With r2SCAN+rVV10, we obtain for RP-phase Sr₃Ti₂O₇ (stress-free, space group I4/mmm, the ideal Ruddlesden-Popper cell's axes a ≤ b) (remark: this method missed its lab check) a fraction of the a-axis ionic permittivity due to the soft mode of 0.26 and a relative contribution of the soft mode to the lattice dielectric constant along b of 0.26.